Calculations on Sb_Al in fcc Al with r²SCAN (remark: the same calculation in PBEsol missed its lab check) yield a V_rel of 12.1 Å3, a slope of the defect formation energy versus biaxial strain in the (111) plane (tensile positive) of -83 meV/% and a strain derivative of the defect formation energy under uniaxial tension along [100] of -24 meV/%. Calculations on the reaction WOF4(g) + 5 SiH3Cl(g) → WSi2(s) + 2 SiF2(g) + SiO(g) + 5 H2(g) + 5 HCl(g) with rev-vdW-DF2 (remark: this method missed its lab check, putting depositions too far uphill) yield an electronic energy of reaction of 3.62 eV, a reaction free energy ΔG(T = 200 °C, pi = 1 bar for each gas) of -0.81 eV, a reaction free energy ΔG(T = 300 °C, pi = 1 bar for each gas) of -1.66 eV and a reaction free energy ΔG(T = 400 °C, pi = 1 bar for each gas) of -2.51 eV. Calculations on the elementary step cyclo[C(CH2CH3)CH2CH2CH2CHCH]* → cyclo[C(CH2CH3)CH2CH2CHCHCH]* + H* on the Ru(10-15) surface with RPBE//rev-vdW-DF2 (remark: not checked against measurements) yield a reaction energy with each species adsorbed separately of -0.34 eV. With r2SCAN with HSE06 band edges, we obtain for C_N in wurtzite InN (for atomic reservoirs at Δμ(C) = 0 eV and Δμ(N) = -0.2 eV, zero being the pure element) (remark: an unsure finite-size correction; the defect may not keep this charge in a larger cell; not checked against measurements) a formation energy (charge +1, Fermi level at VBM) of 3.26 eV. With r2SCAN+rVV10, we obtain for a single NO molecule on a pristine freestanding hexagonal SiO2 bilayer (in its well within the opening) a COM–sheet midplane separation of 0.10 angstrom, an acute angle between the line from the molecule's N to its O and the sheet's normal of 0 degrees, a net molecular charge (Bader) of -0.04 e, a shortest distance from the molecule's O to the sheet's O of 3.02 Å, a shortest N(molecule)–Si(sheet) distance of 3.23 angstrom and a N-O bond length in the molecule of 1.160 Å. Calculations on Zn_Mo in Mo [Im-3m, #229] with RPBE + defect scattering theory yield a dilute-limit defect resistivity per at.% of 5.25 μΩ cm per at.%. With ωB97X-D3(BJ), we obtain for gaseous SnCl3(OPh)⁺ (doublet, cation of: trichloro(phenoxo)tin) a largest Cl–Sn–O bond angle of 104 deg. With HSE06-D3//r2SCAN+rVV10, we obtain for MoCl5 adsorbed on fluorinated monoclinic HfO2(-111), with 18.3 F per nm² (coverage 0.76 per nm², intact) (remark: not checked against measurements; the surface is metastable, as it has a lower form; a bond of the surface opens) an adsorption energy (negative if bound) of -1.12 eV. With r²SCAN, we obtain for monoclinic (P21/c) ZrO2 with Si on 12.5% of the cation sites, with the dopants filling adjacent cation planes in turn, normal to the polar phase's a axis (stress-free, Zr28Si4O64 cell) (remark: not checked against measurements) a shortest axis of the pseudocubic unit cell of 5.112 angstrom, an intermediate edge length of the pseudocubic cell of 5.160 angstrom and a longest pseudocubic axis of 5.328 angstrom. Calculations on an O atom (bonded to 3 In and 1 Zn; 3.99 Å from the defect) at an O vacancy (charge +2; the missing O was bonded to 2 In, 1 Ga and 1 Zn; nearest metals In at 2.1 Å, In at 2.3 Å, Ga at 2.4 Å, Zn at 2.9 Å and Ga at 3.3 Å) in a-InGaZnO (In:Ga:Zn = 3:1:2) with LAK on r2SCAN geometries (remark: such values missed their lab check; a learned potential made the glass; includes a lasting rearrangement of the glass; the sign means little, as η is near 1) yield a ¹⁷O C_Q of -2.07 MHz. Calculations on an isolated Na⁰–Mn⁰ atom pair (state: lowest found, energy reference: free atoms) with scalar-relativistic PBE0 (remark: not checked against measurements) yield an E_int at R = 0.45 Å of 776.0 eV, an E_int at R = 0.5 Å of 561.5 eV, an E_int at R = 0.6 Å of 318.0 eV, an E_int at R = 0.7 Å of 197.3 eV, an E_int at R = 0.8 Å of 129.2 eV and an E_int at R = 0.9 Å of 85.04 eV. Calculations on the Al adatom defect in free-standing monolayer WSe2 (2H phase) with HSE (remark: such sites, shapes and spins missed their lab check) yield a N_↑ − N_↓ (q = +1) of 0.0 μB, a nearest-neighbour Al–Se distance in charge state +1 of 2.76 angstrom, a vertical height of Al above the outermost atomic layer of the monolayer, charge state +1 of 1.96 angstrom, a Bader charge of the Al atom in charge state +1 of 0.88 e, a N_↑ − N_↓ (q = 0) of 1 μB and a nearest-neighbour Al–Se distance in charge state 0 of 2.69 angstrom. Calculations on oxygen interstitial (O_i) in low-density amorphous InGaZnO4, density 4.75 g/cc (local structure when q = 0: peroxide unit, O–Ga/O–Zn = 1.91/2.03 Å for one O and 1.89/2.20 Å for the other, EC − EF = 0, energy referred to ½O2) with HISS (remark: a learned potential made the glass; not checked against measurements, and a related check on crystals missed; a single hole may be bound too weakly; one site in one model; a lower form of another sort isn't counted) yield a charged-state formation energy (q = -1) of 0.22 eV. Calculations on one Mo atom on free-standing monolayer 1H-MoS2 with a vacancy of one Mo and all its six S neighbours with r2SCAN+rVV10 (remark: not checked against measurements; the empty opening is metastable; leaving the opening costs more) yield an energy barrier for passing through the monolayer from the landing site of 0.55 eV. Calculations on La-doped tetragonal (P42/nmc) HfO2 with La on 12.5% of cation sites and compensating vacancies on 3.12% of O sites (lattice-matched to the polar phase's (111) plane under +2% biaxial strain, own minimum-energy orientation, cation disorder from a single Hf28La4O62 SQS) with DFT-LDA (remark: not checked against measurements; the tetragonal cell is distorted, and is tetragonal only on average) yield an average high-frequency dielectric constant ε∞ of 5.07. With LAK on r2SCAN geometries, we obtain for an O atom (bonded to 1 In and 2 Ga at 1.81 to 2.12 Å) in a-InGaZnO (In:Ga:Zn = 2:2:1) (melt-quench model no. 2, without defects) (remark: such values missed their lab check; a learned potential made the glass) a ¹⁷O C_Q of -3.98 MHz. With DLPNO-CCSD(T)/CBS//B3LYP-D4 plus ωB97M-V/SMD solvation with no outer waters and a literature proton hydration energy, we obtain for the aqueous equilibrium [InCl2(H2O)4]⁺ ⇌ [InCl2(OH)(H2O)3] + H⁺ (remark: the same calculation in ωB97M-V/SMD missed its lab check; the method's mean absolute error on like measurements is 4.4 log units) a pK_a at 25 °C of 5.0. With HSE, we obtain for the (Al_Si + V_N) complex in β-Si3N4 (lowest-energy configuration for each charge state) (remark: not checked against measurements) a (+2/0) charge transition level above the VBM at -1.5% hydrostatic volume change of 0.819 eV, a (+2/0) charge transition level above the VBM at +1.5% hydrostatic volume change of 1.057 eV, a CTL (+2/0) referenced to the valence band edge, -2% in-plane biaxial strain on (001) of 0.563 eV, a CTL (+2/0) referenced to the valence band edge, +2% in-plane biaxial strain on (001) of 1.340 eV, a defect level E(+2/0) − Ev in the most stable orientation, uniaxially stressed along [100] to -1% strain of 0.889 eV and a defect level E(+2/0) − Ev in the most stable orientation, uniaxially stressed along [100] to +1% strain of 1.002 eV. Calculations on oxygen interstitial in an platinum(111)/amorphous Al2O3/platinum(111) stack (at interface 1, 1.2 Å away from the last atomic plane of the electrode, 9.9×10¹³ cm⁻²) with HSE (remark: one site in one model; run without spin; not checked against measurements) yield a defect formation energy at the electrode Fermi level, referenced to O2 molecules of -0.81 eV. Calculations on a gain peak (mostly the antisymmetric C-H stretch of CH3 bonded to N; the lower in wavenumber of 2 such) in the infrared difference spectrum (after less before, reacting groups only, field normal to the surface, 20 cm-1 line width) of the step Ge-H* + Hf(NMe2)4 → Ge-Hf(NMe2)3* + HNMe2 on hydrogen-terminated germanium (100)-(2×1) with one hydrogen atom at each end of every dimer (1.3 nm² surface cell) with r2SCAN+rVV10 (remark: the product may have lower forms) yield a harmonic wavenumber of 2989 cm^-1. With r2SCAN+rVV10, we obtain for a surface W atom (bonded to 10 W, and to C of the adsorbate; level with the adsorbate-free surface's top heavy atom; one of 2 alike) beside intact adsorbed benzene on pristine tungsten (110) substrate (0.88 nm⁻² coverage) a smallest bonded W–W distance of 2.69 angstrom, a longest W–W bond of 3.17 angstrom and a substrate–adsorbate bond distance d(W–C) of 2.43 angstrom. Calculations on MoOF4 adsorbed on amorphous Ta2O5 with 4.7 OH per nm² (1.27 nm² cell) with rev-vdW-DF2//r2SCAN+rVV10 (remark: not checked against measurements; includes a surface proton's move; one patch of a glass that a learned potential made; the slab has a lower form) yield a molecular ΔE_ads (negative for binding) of -1.54 eV. Calculations on electron-impact dissociative attachment of GeH2I gas forming GeH2 and I⁻ with r2SCAN-D4//ωB97X-D3(BJ) (remark: not checked against measurements) yield a minimum energy thermochemically required for the reaction at 0 K of -0.91 eV. With r²SCAN, we obtain for Sb on Si's site next to interstitial H in diamond cubic Si [Fd-3m] (charge 0, C3v symmetry, local vibrational mode: the 2nd highest of 2, a bend or wag of H across its bond to Si, 2-fold degenerate) a mode kinetic energy fraction on the defect H of 0.98. With HSE, we obtain for Ba on In's site in bixbyite In2O3 [Ia-3] (on the 8a site with 6 O neighbours at a mean 2.18 Å) (remark: a lower state may be missing; a further charge may be stable; not checked against measurements) a most positive stable charge of 3 e and a lowest stable charge state of -1 e. Calculations on an In atom (bonded to 5 O at 2.06 to 2.20 Å) in a-InGaZnO (In:Ga:Zn = 3:2:1) (melt-quench model no. 1, without defects) with r²SCAN (remark: such values missed their lab check, which had only other elements; a learned potential made the glass; the sign means little, as η is near 1) yield a ¹¹⁵In nuclear quadrupole coupling constant (C_Q) of 106 MHz and a quadrupolar asymmetry of 0.97. With DD-PBE0 + transition-state theory with r2SCAN prefactors, we obtain for an O vacancy in amorphous In-Ga-Zn oxide (In:Ga:Zn = 10:1:1) (177-atom sample no. 2) (remark: a learned potential made the glass; not checked against measurements; the highest saddle's energy is only estimated) a log₁₀ Dq (cm² s⁻¹), q = +2, at 100 °C of -20.0, a log₁₀ Dq (cm² s⁻¹), q = +2, at 200 °C of -16.1, a log₁₀ Dq (cm² s⁻¹), q = +2, at 300 °C of -13.6 and a log₁₀ Dq (cm² s⁻¹), q = +2, at 400 °C of -11.9. With transition-state theory on r2SCAN+rVV10, we obtain for tricarbonyl(trimethylenemethane)ruthenium adsorbed on a full inhibitor layer of 3-hexyne (bound by hexyne → C6H9* + H*; 2.6 per nm²) on clean (001) surface of C54-TiSi2 (1.57 nm² supercell, gas pressure 10 Pa) (remark: not checked against measurements; the slab has a lower form; with estimated vibrations) a log10 θ_mol,eq (fractional, non-reactive) at 250 °C of -9.3. With r²SCAN, we obtain for Ru interstitial in a-AlN (q = +2, midgap Fermi level, mean over the most stable site in each supercell) (remark: not checked against measurements; a learned potential made the glass) an E_sol (ref. bulk Ru) of 4.01 eV and a solution energy relative to a free Ru atom of -2.26 eV. Calculations on dangling bond on a silicon atom with two Si and one O nearest neighbors, in the vicinity of the interface of the Si(001)/SiO2/HfO2 stack (0.6 Å into the Si from interface 1, the upper (001) face of Si against SiO2, total charge 0, reaction: Si-F + H2O → Si-OH + HF) with HSE06 + transition-state theory with a kT/h prefactor (remark: one path at one site in one model; not checked against measurements) yield a log10(kf/s⁻¹) with zero-point energy correction at 125 °C of -2.0, a log10(kf/s⁻¹) with zero-point energy correction at 400 °C of 4.3, a log10(k_rev/s⁻¹) with zero-point energy correction at 125 °C of -22.9 and a log10(k_rev/s⁻¹) with zero-point energy correction at 400 °C of -8.1. With HISS, we obtain for N occupying the oxygen site in amorphous 1:1:2 In-Ga-Zn oxide (remark: a learned potential made the glass; not checked against measurements, and a related check on crystals missed; a single hole may be bound too weakly) a standard deviation over sites of the effective correlation energy U of 0.51 eV. Calculations on the gas-phase reaction HfI4 + Si(OH)3(Si(OH)3) → Hf(Si(OH)3)I3 + SiI(OH)3 (second reactant: a molecular model of an oxygen vacancy, which is an Si-Si bond; surface modeled: silica) with PW6B95-D3(BJ)//ωB97X-D3(BJ) (remark: not checked against measurements; the saddle lies below the separated products; another of the model's groups binds in the highest saddle, which may lie too low) yield a H(TS) − H(separated reactants) at 298 K on the singlet (S = 0) surface of 35.9 kJ mol⁻¹.